Computed values

DFT (LDA) gives tetragonal In₅Bi₃ (space group I4/mcm) a net spin moment of 0.0 Bohr magnetons per atom.
DFT (r2SCAN) gives Sc3Ga5O12 (space group Pm) (temperature: 300) a lattice thermal conductivity along the most conductive direction at 300 K (BTE, r2SCAN) of 19.19 W/m·K, an average lattice thermal conductivity κ_L at 300 K without isotope scattering (Boltzmann transport equation, r2SCAN) of 12.65 W/m·K, a 4ph scattering rate Γ_4ph normalised by the total rate for heat-carrying modes at 300 K (BTE with r2SCAN force constants) of 5.4 %, a cutoff MFP giving half of the total lattice thermal conductivity at 300 K by the BTE with the r2SCAN meta-GGA of 55.9 nm, a phononic thermal conductivity κ_ph parallel to the crystallographic a axis at 300 K from the BTE at the r2SCAN level of 7.91 W/m·K and a κ_lat,b (300 K, BTE, r2SCAN) of 19.19 W/m·K.
DFT (r2SCAN) gives Rh5Cu (space group P4/mmm) an intermediate principal plasma energy normalized to the largest of 1, a flat-surface solar absorptance of 18 %, a plasmonic figure of merit −ε′/ε″ at 1064 nm of 0.96, an optical reflectance for 1064 nm light of 85 % and a ΔR between polarizations at 1064 nm of 0 points.
Kwant, on bands from HSE06 with spin-orbit coupling predicts that trigonal BiPtSbO₆ (space group P3̄1c) (remark: or less) has a tunneling current density at 0.3 V reverse bias of -6 log₁₀ of A/cm².
strained cells' stresses (r2SCAN) gives hexagonal ScGaO₃ (space group P6₃cm) a P-wave modulus M as provided to AMSET of 320 GPa.
hybrid DFT (HSE06) predicts that tetragonal MgIn₂GeN₄ (space group I4̄2m) has a min[E_CB2(k) − E_CB1(k)] for k near the CBM (HSE06, up to 5 eV) of 2.55 eV.
DFT-PBEsol predicts that trigonal V₂C (space group P3̄m1) has a square-wire resistivity ρ (w = 8 nm, T = 300 K) of 53.2 uOhm cm.
DFT (r2SCAN) predicts that tetragonal Lu₃S₄ (space group I4/mmm) has a calculated energy band gap of 0.0 eV.
DFT (r2SCAN) gives CuMg2InSe4 (space group Pmn21) a net spin moment of 0.0 Bohr magnetons per atom.
hybrid DFT (HSE06) gives rhombohedral NiPtF₆ (space group R3̄) (temperature: 300) (remark: without scattering by spins) a lattice thermal conductivity along the most conductive direction at 300 K from the Boltzmann transport equation with HSE06 of 12.13 W/m·K, an average isotopically pure lattice thermal conductivity at 300 K (BTE, HSE06) of 9.60 W/m·K, a phonon thermal conductivity along a at 300 K from the BTE with HSE06 force constants of 8.29 W/m·K, a b-axis lattice thermal conductivity at 300 K (HSE06, phonon BTE) of 8.29 W/m·K and a κ_L,c (300 K, BTE, HSE06) of 12.13 W/m·K.
Boltzmann equation in the hybrid HSE06 gives orthorhombic RbLa₂CuS₄ (space group Cmcm) (temperature: 300) an orientation-averaged phonon thermal conductivity at 300 K calculated with the HSE06 hybrid functional of 1.68 W/m·K, a κ_L along the lowest-κ direction at 300 K (HSE06, BTE) of 1.39 W/m·K, a ratio of maximum to minimum directional lattice thermal conductivity at 300 K from the Boltzmann transport equation with HSE06 of 1.55, an average phonon broadening relative to mode frequency at 300 K from the BTE with the HSE06 hybrid functional of 3.75 % and a HSE06 BTE fraction of phonon thermal conductivity arising from intermode tunneling at 300 K of 9.84 %.
hybrid DFT (HSE06) predicts that rhombohedral Li₂Ta₄O₁₁ (space group R3̄c) has a calculated energy band gap of 5.0 eV.
r2SCAN+rVV10 gives monoclinic CaGd₂Te₄ (space group C2/m) a compression modulus of 31 GPa.
r2SCAN+rVV10 predicts that a tetragonal ordered ZnTe₀.₅S₀.₅(100) slab (space group P4̄m2) has a γ_surf of 0.5 J m⁻².
DFT (r2SCAN) predicts that orthorhombic Y₂Co₂In (space group Cmmm) has a bandwidth of hyperbolic dispersion of 0.00 eV, a chroma C* of 2, a lightness L* of 76, a redness (a*) of 2, a yellowness (b*) of 0.0 and a minimum plasma energy over polarizations of 2.27 eV.
r2SCAN+rVV10 predicts that a monoclinic BiInTa₂O₈(100) slab (space group P2/c) has an IP of 4.5 eV.